Mo2Ir5Pt [Amm2], W-for-Mo substitution (W(Mo)) (site 2 of 2), 1 in 8 / r2SCAN / DOS near EF (about ±0.4 eV): 0.699 states/eV per atom
Y7Pt3 [P63mc], neutral H interstitial defect (H(i)), 40-atom cell / HSE06 (remark: doubtful: the cells may differ in a second way, such as a distortion that only some of them made, so their differences needn't come from the stated change) / DOS near EF (about ±0.4 eV): 0.997 states/eV per atom
PtPd2Ni5 [Pmm2], neutral vacancy on the Ni sublattice (V(Ni)) (site 4 of 5), 32-atom cell / EV93 / DOS near EF (about ±0.4 eV): 1.359 states/eV per atom / spin polarization ratio near the Fermi energy: -63.75 % / net μ_spin per cell: 18.34 μ_B / highest spin magnetic moment among all atomic sites: 0.835 μ_B
Cu6InO8 [I4/mmm], S-for-O substitution (S(O)), 1 in 16 / LDA / DOS near EF (about ±0.4 eV): 0.452 states/eV per atom
NbRuCoAg [Pmmm] / vdW-DF-cx / DOS near EF (about ±0.4 eV): 0.748 states/eV per atom / highest spin magnetic moment among all atomic sites: 0.715 μ_B
Nb2SSe3 [P-6m2], neutral vacancy on the Se sublattice (V(Se)) (site 3 of 3), 36-atom cell / HSE06+D3(BJ) / DOS near EF (about ±0.4 eV): 0.572 states/eV per atom
DyFe4Cu3O12 [Im-3], neutral vacancy on the Fe sublattice (V(Fe)), 40-atom cell / HSE06 (remark: doubtful: the run may have ended in a false, metastable or unconverged electronic or spin state) / DOS near EF (about ±0.4 eV): 0.221 states/eV per atom / spin polarization ratio near the Fermi energy: -100 % / highest spin magnetic moment among all atomic sites: 5.204 μ_B
Co7NiSiGe3 [Pm], Ga-for-Ge substitution (Ga(Ge)) (site 3 of 3), 1 in 6 / PBEsol / DOS near EF (about ±0.4 eV): 1.035 states/eV per atom / spin polarization ratio near the Fermi energy: -15.89 % / net μ_spin per cell: 5.471 μ_B / highest spin magnetic moment among all atomic sites: 0.571 μ_B
Nb15Ru [Pm-3m], neutral vacancy on the Nb sublattice (V(Nb)) (site 1 of 4), 32-atom cell / r2SCAN / DOS near EF (about ±0.4 eV): 1.162 states/eV per atom
Sc5SiS5 [C2/m] / BEEF-vdW / DOS near EF (about ±0.4 eV): 0.233 states/eV per atom
W4C3 [I4/mmm], neutral W vacancy (4-fold site), 35-atom cell / BLYP / DOS near EF (about ±0.4 eV): 0.410 states/eV per atom
IrGe4 [P3121], Pt-for-Ir substitution (Pt(Ir)), 1 in 6 / r2SCAN / DOS near EF (about ±0.4 eV): 0.197 states/eV per atom
Hf3ZrRh2 [P4/mmm], neutral vacancy on the Rh sublattice (V(Rh)), 24-atom cell / HSE06 / DOS near EF (about ±0.4 eV): 0.655 states/eV per atom
CoPtSe4, neutral Se antisite on the Co site (Se(Co)) in a sheet, 36-atom cell / r2SCAN / DOS near EF (about ±0.4 eV): 0.582 states/eV per atom
MgAu5As [P4/mmm], neutral vacancy on the Au sublattice (V(Au)) (10-fold site), 28-atom cell / LDA / DOS near EF (about ±0.4 eV): 0.376 states/eV per atom
C15 TaV2 [Fd-3m], Ti-for-vanadium substitution (Ti(V)), 1 in 16 / AM05 / DOS near EF (about ±0.4 eV): 1.386 states/eV per atom
Ca2Zn3Ga4Si [C222] / r²SCAN+SOC / DOS near EF (about ±0.4 eV): 0.231 states/eV per atom
CuPtNi2Al4 [C2/m] / mBEEF / DOS near EF (about ±0.4 eV): 0.327 states/eV per atom
TaZn2Al5 [C2/m] / MGGAC / DOS near EF (about ±0.4 eV): 0.331 states/eV per atom
Ti2IrCo2PtAl2 [P-4m2] / revTPSS / DOS near EF (about ±0.4 eV): 0.404 states/eV per atom / spin polarization ratio near the Fermi energy: 58.03 % / highest spin magnetic moment among all atomic sites: 1.313 μ_B
Cs2ZnF5 [P4/mmm], neutral H interstitial defect (H(i)), 32-atom cell / HSE06 (remark: doubtful: the average over energy may be far from the value at the Fermi level itself, and can even change the other way) / DOS near EF (about ±0.4 eV): 0.352 states/eV per atom
Ni3Sn [P63/mmc], In substituting for Sn, 1 in 6 / PBEsol (remark: doubtful: the average over energy may be far from the value at the Fermi level itself, and can even change the other way) / DOS near EF (about ±0.4 eV): 0.884 states/eV per atom
Mg3Y4Ir [P4/mmm] / r²SCAN+SOC / DOS near EF (about ±0.4 eV): 0.761 states/eV per atom
Pd5Sn [R32], neutral H interstitial defect (H(i)), 24-atom cell / rMGGAC / DOS near EF (about ±0.4 eV): 0.598 states/eV per atom
Zr5AlSn3 [P63/mcm] / SG4 / DOS near EF (about ±0.4 eV): 0.670 states/eV per atom
Mg3Ni2In2 [R-3m], neutral Ni antisite on the Mg site (Ni(Mg)) (14-fold site), 28-atom cell / vdW-DF-C09 / DOS near EF (about ±0.4 eV): 0.384 states/eV per atom
Ti5GeSi2 [Ama2], Mn-for-Ti substitution (Mn(Ti)) (site 4 of 5), 1 in 20 / HSE06 / DOS near EF (about ±0.4 eV): 0.390 states/eV per atom / spin polarization ratio near the Fermi energy: 0.25 % / net μ_spin per cell: 3.143 μ_B / highest spin magnetic moment among all atomic sites: 3.913 μ_B
Sc2IrInO8 [Cmmm], neutral vacancy on the Sc sublattice (V(Sc)), 24-atom cell / PBEsol (remark: doubtful: the average over energy may be far from the value at the Fermi level itself, and can even change the other way) / DOS near EF (about ±0.4 eV): 0.461 states/eV per atom
Sr8MgIn2 [Immm] / PBEsol / DOS near EF (about ±0.4 eV): 0.898 states/eV per atom
Ti3Pt2PdZn2Al [Amm2], Mn-for-Ti substitution (Mn(Ti)) (site 1 of 2), 11.1% Mn / PBEsol / DOS near EF (about ±0.4 eV): 0.645 states/eV per atom / spin polarization ratio near the Fermi energy: 4.67 % / net μ_spin per cell: 1.615 μ_B / highest spin magnetic moment among all atomic sites: 3.148 μ_B
LaSc2Zn [P4/mmm], Zr-for-Sc substitution (Zr(Sc)), 1 in 16 / r²SCAN+SOC / DOS near EF (about ±0.4 eV): 1.113 states/eV per atom
Ni4AuAl3 [P4/mmm], neutral Ni antisite on the Al site (Ni(Al)) (site 3 of 3), 32-atom cell / HSE06 (remark: doubtful: the average over energy may be far from the value at the Fermi level itself, and can even change the other way) / DOS near EF (about ±0.4 eV): 0.375 states/eV per atom